Calculated properties

r2SCAN predicts that zinc-blende InN has a lattice constant a of 4.999 Å, a density ρ of 6.849 g/cm3, a ⟨d_NN⟩ of 2.165 Å and a mean bond length at the In site for 4-fold coordination of 2.165 Å. Experimentally, it has a = 4.98 Å (cubic, 300 K) and a density of 6.97 g/cm³ (cubic, X-ray).